DFT results

According to DFT-r2SCAN, L12 NbZn3 [Pm-3m] has a Re εr at 633 nm wavelength of 3.5 and an imaginary dielectric function ε2(633 nm) of 9.8.
According to r2SCAN+rVV10, rock-salt CeAs has a Re εr at 633 nm wavelength of 11 and an imaginary dielectric function ε2(633 nm) of 9.2.